{"formula": "aqueous In-O scission with F⁻ as the etching species (InF₂(H₂O)-OIn(OH)₂(H₂O) cluster for In₂O₃)", "case": "microsolvated by 3 additional H2O, etchant at 1 M, associative route (new group binds the metal first), not the lowest identified", "xc": "ωB97M-V/C-PCM//B3LYP-D4", "remark": "this method missed its lab check; the metal has fewer neighbors than in many solids, so may react far more easily than its film; the metal may hold too few waters; ωB97M-V's barriers on metals are below measured ones; forms with a further bridge, which can be much lower, were left out", "Gibbs free energy of activation ΔG‡ at 25 °C for the greatest climb from the reactants or any previously reached minimum [kJ mol⁻¹]": 59.2}
{"formula": "4H-SiC", "case": "Be_Si-Cl_C pair, 4H polytype, charge 0, spin 1/2, on the hexagonal site of C and the quasi-cubic site of Si, about C1 symmetry, nucleus: Si with 4 C at 1.88 to 1.89 Å and 1 Si at 2.63 Å, 2.63 Å from the atom with the most spin", "xc": "DD-PBE0 on HSE06 geometries", "atomic spin population (Voronoi partitioning) [electrons]": 0.057}
{"formula": "hexagonal La2O3", "sg": "P-3m1", "case": "Co on La's site, charge +2, spin 3, about Cs symmetry, nucleus: Co with 4 O at 1.79 to 1.84 Å, part of the defect and with the most spin", "xc": "DFT-HSE06", "remark": "transition-metal guests' couplings missed their lab check; a lower, rearranged state exists; the orbital term is left out, and may be large", "⁵⁹Co principal A value of smallest magnitude [MHz]": -119, "⁵⁹Co principal hyperfine coupling constant (second largest in magnitude) [MHz]": -121, "⁵⁹Co principal hyperfine coupling constant of largest magnitude [MHz]": -127, "core-polarization contribution to the isotropic hyperfine coupling of ⁵⁹Co [MHz]": -134}
{"formula": "bare Mo(110)", "case": "band of the C-N stretch of NH bonded to C and two Mo (mixed with the bend of CH bonded to two C and two Mo; one mode per cell) at the reacting site after the step aniline → NHPh* + H* (aniline dissociates at a bond to H), 1.1 nm² cell", "xc": "r²SCAN+rVV10", "remark": "the product may have lower forms", "average length of the stretching bonds [angstrom]": 1.405, "axial component of the bond's Cartesian interatomic force constant [eV/Å²]": 23.5, "relative weight of the specified vibration in the band [%]": 54}
{"formula": "hydrogen-passivated germanium (110) surface outside the reaction site", "case": "reaction SiH2CH3* + H* → SiH2* + CH4(g) (elimination from an adsorbed fragment; the group's CH3 leaves with the other site's H) at two bonded surface atoms (Ge-SiH2CH3 and Ge-H), in-plane supercell area 1.36 nm²", "xc": "rev-vdW-DF2//r²SCAN+rVV10", "remark": "not checked against measurements", "E_a from the start of the path [eV]": 2.34}
{"formula": "O vacancy with added 2 H near the interface of SiO2 on the polar faces of 4H-SiC", "case": "2.6 Å into the amorphous SiO₂ from interface 1, the Si face (0001) of 4H-SiC against SiO₂", "xc": "DFT-HSE06", "remark": "one site in one model", "net spin magnetic moment in charge state 0 [Bohr magnetons]": 0.00}
{"formula": "AlAs", "case": "point defect O_As, total magnetic moment 1 μB for q = 0 and 0 μB for q = -1", "xc": "HISS", "mass-weighted displacement ΔQ between charge states 0 and -1 [amu^½ Å]": 6.82, "maximum displacement of any atom between the q = 0 and q = -1 geometries [angstrom]": 0.75}
{"formula": "EtSH adsorbed on bare α-Al2O3(1-102)", "case": "adsorbed as the whole molecule, 0.82 per square nanometre", "xc": "r²SCAN+rVV10", "remark": "at best metastable, as a reacted form is lower in r2SCAN+rVV10", "total Bader charge summed over the adsorbate atoms, net of nuclear charge [e]": -0.04, "ΔE_vac on adsorption [eV]": -0.60}